Q: What does r2SCAN+D3(BJ) give for a Sb-on-S substitution (site 2 of 3) in monoclinic Zn₆S₃Se₂Te [No. 8] (on 1 of 9 sublattice sites)?
A: The net spin magnetisation per cell is 0.940 Bohr magnetons and the maximum local spin moment is 0.227 Bohr magnetons.

Q: What does GGA-PBEsol give for a Cl-on-S substitution in triclinic GaPSSe₃ [No. 1] (on 1 of 6 sublattice sites)?
A: The net spin magnetisation per cell is 1 Bohr magnetons and the maximum local spin moment is 0.203 Bohr magnetons.

Task: estimate the r2SCAN meta-GGA result for an Au-on-Ga substitution (2-fold site) in tetragonal iron trigallide [No. 136] (dopant: Au, 8.33%) (remark: doubtful).
Answer: net spin magnetisation per cell 1.998 Bohr magnetons and maximum local spin moment 1.693 Bohr magnetons

Task: estimate the r2SCAN meta-GGA result for Ta substituting for Y in A-type Y2O3 [P-3m1] (1 in 18).
Answer: net spin magnetisation per cell 2 Bohr magnetons

Task: estimate the DFT-LDA result for a Cr-on-Ge substitution in chalcopyrite cadmium germanium arsenide (dopant: Cr, 25%).
Answer: net spin magnetisation per cell 2 Bohr magnetons and maximum local spin moment 2.099 Bohr magnetons

Q: What does r2SCAN meta-GGA give for Ru substituting for Cu in CuAlTe2 [I-42d] (1 in 8)?
A: The net spin magnetisation per cell is 2.998 Bohr magnetons and the maximum local spin moment is 1.987 Bohr magnetons.

Task: estimate the HSEsol result for a neutral C-site vacancy in a sheet of CoC₄N₂H₄Cl₂ (cell size N_atoms = 26).
Answer: net spin magnetisation per cell 6 Bohr magnetons and maximum local spin moment 2.679 Bohr magnetons

Q: What does r2SCAN+rVV10 give for a P-on-O substitution (4-fold site) in YAP (yttrium orthoaluminate) (dopant: P, 4.17%)?
A: The net spin magnetisation per cell is 1 Bohr magnetons and the maximum local spin moment is 0.378 Bohr magnetons.

Task: estimate the r2SCAN meta-GGA result for a Si-on-In substitution (next to 3 P and 1 Sb) in trigonal In₂Al₄P₃Sb₃ [No. 156] (on 1 of 8 sublattice sites) (remark: doubtful: the moment doesn't fit the electron count, so bands are partly filled on this k-mesh).
Answer: net spin magnetisation per cell 0.773 Bohr magnetons and maximum local spin moment 0.095 Bohr magnetons

Q: What does r2SCAN meta-GGA give for a neutral O-site vacancy in rhombohedral OsTlO₃ [No. 148] (cell size N_atoms = 40) (remark: doubtful)?
A: The net spin magnetisation per cell is 8 Bohr magnetons and the maximum local spin moment is 1.348 Bohr magnetons.

Q: What does r2SCAN meta-GGA give for Na substituting for Mg in Mg2Cd3Se2Te3 [I-4m2] (1 in 6) (remark: doubtful)?
A: The net spin magnetisation per cell is 0.243 Bohr magnetons and the maximum local spin moment is 0.045 Bohr magnetons.

Task: estimate the DFT-LDA result for an Ir-on-Mg substitution in ilmenite magnesium titanate (on 1 of 8 sublattice sites) (remark: doubtful).
Answer: net spin magnetisation per cell 0.442 Bohr magnetons and maximum local spin moment 0.100 Bohr magnetons

Q: What does DFT-LDA give for an O-on-Cl substitution (4-fold site) in orthorhombic potassium cadmium trichloride [No. 74] (on 1 of 18 sublattice sites)?
A: The net spin magnetisation per cell is 1 Bohr magnetons and the maximum local spin moment is 0.940 Bohr magnetons.

Task: estimate the r2SCAN meta-GGA result for an Ir-on-Hf substitution in tetragonal strontium hafnate (on 1 of 8 sublattice sites).
Answer: net spin magnetisation per cell 1 Bohr magnetons and maximum local spin moment 0.546 Bohr magnetons

Task: estimate the r2SCAN+rVV10 result for a Sr-on-Ca substitution in rhombohedral CaNi₂P₂O₈ [No. 148] (on 1 of 4 sublattice sites).
Answer: net spin magnetisation per cell 0.000 Bohr magnetons and maximum local spin moment 1.697 Bohr magnetons

Task: estimate the GGA-PBEsol result for a neutral Zr-site vacancy (6-fold site) in rhombohedral zirconium(IV) nitride [No. 166] (cell size N_atoms = 28) (remark: doubtful).
Answer: net spin magnetisation per cell 0.000 Bohr magnetons

Q: What does GGA-PBEsol give for a Sb-on-S substitution (site 2 of 3) in wurtz-stannite Cu₂MnSiS₄ (on 1 of 16 sublattice sites)?
A: The net spin magnetisation per cell is 19 Bohr magnetons and the maximum local spin moment is 4.051 Bohr magnetons.

Q: What does HSE06 hybrid DFT give for an Y-on-Pu substitution in NaCl-type plutonium monotelluride (on 1 of 16 sublattice sites)?
A: The net spin magnetisation per cell is 89.27 Bohr magnetons and the maximum local spin moment is 5.424 Bohr magnetons.

Q: What does r2SCAN meta-GGA give for a Na-on-Lu substitution in zircon-type lutetium orthovanadate [No. 141] (on 1 of 6 sublattice sites) (remark: doubtful)?
A: The net spin magnetisation per cell is 2 Bohr magnetons.

Q: What does r2SCAN+D3(BJ) give for a neutral Zn-site vacancy (site 2 of 4) in rhombohedral zinc selenide [No. 160] (cell size N_atoms = 32) (remark: doubtful)?
A: The net spin magnetisation per cell is 0.172 Bohr magnetons and the maximum local spin moment is 0.035 Bohr magnetons.

Task: estimate the r2SCAN+D3(BJ) result for Cu substituting for Be in Fr2BeSe2 [Ibam] (1 in 6).
Answer: net spin magnetisation per cell 1 Bohr magnetons and maximum local spin moment 0.349 Bohr magnetons

Q: What does rVV10 give for an As-on-Se substitution (site 2 of 3) in hexagonal ordered InSe₀.₇₅S₀.₂₅ [No. 187] (on 1 of 18 sublattice sites) (remark: doubtful)?
A: The net spin magnetisation per cell is 0.141 Bohr magnetons and the maximum local spin moment is 0.036 Bohr magnetons.

Task: estimate the GGA-PBEsol result for an In-on-Ge substitution in monoclinic SrSnGeO₅ [No. 15] (on 1 of 4 sublattice sites).
Answer: net spin magnetisation per cell 1 Bohr magnetons and maximum local spin moment 0.217 Bohr magnetons

Q: What does rev-vdW-DF2 give for Sb substituting for Sn (site 1 of 2) in ZrSnS3Se [P3m1] (1 in 6) (remark: doubtful)?
A: The net spin magnetisation per cell is 0.103 Bohr magnetons and the maximum local spin moment is 0.016 Bohr magnetons.

Q: What does r2SCAN+rVV10 give for V substituting for Cr in CrF5 [Pbcm] (1 in 4)?
A: The net spin magnetisation per cell is 3 Bohr magnetons and the maximum local spin moment is 0.879 Bohr magnetons.

Q: What does N12-SX give for a Fe-on-Si substitution in orthorhombic HfPtSi [No. 62] (on 1 of 8 sublattice sites) (remark: doubtful)?
A: The net spin magnetisation per cell is 2 Bohr magnetons.

Task: estimate the PBEsol+SOC result for a Ni-on-Li substitution in tetragonal FrLiWO₄ [No. 82] (on 1 of 4 sublattice sites).
Answer: net spin magnetisation per cell 0.995 Bohr magnetons, maximum local spin moment 0.896 Bohr magnetons and max. abs. orbital moment on a single atom 0.206 Bohr magnetons

Task: estimate the GGA-PBEsol result for monoclinic Hg₃Zn₁₂S₃As₂Se₁₀ [No. 8] (intermediate pair configuration) (remark: doubtful).
Answer: net spin magnetisation per cell 0.133 Bohr magnetons and maximum local spin moment 0.025 Bohr magnetons

Q: What does r2SCAN+D3(BJ)-ATM give for a P-on-O substitution in rhombohedral Ca₄IrO₆ [No. 167] (dopant: P, 4.17%)?
A: The net spin magnetisation per cell is 1 Bohr magnetons and the maximum local spin moment is 0.459 Bohr magnetons.

Task: estimate the r2SCAN+D4 result for a Sb-on-Zn substitution (site 5 of 5) in trigonal Mg₃Zn₅S₅Te₃ [No. 156] (on 1 of 15 sublattice sites).
Answer: net spin magnetisation per cell 1 Bohr magnetons and maximum local spin moment 0.396 Bohr magnetons

Q: What does MS-B86bl give for a neutral Fe-site vacancy in trigonal Ba₃SrFe₂O₉ [No. 164] (cell size N_atoms = 45) (remark: not the ground state)?
A: The net spin magnetisation per cell is 20 Bohr magnetons and the maximum local spin moment is 2.324 Bohr magnetons.

Task: estimate the rMS-RPBEl result for an Ag-on-Zn substitution in triclinic ZnAl₂Se₃Te [No. 1] (on 1 of 5 sublattice sites).
Answer: net spin magnetisation per cell 0.998 Bohr magnetons and maximum local spin moment 0.245 Bohr magnetons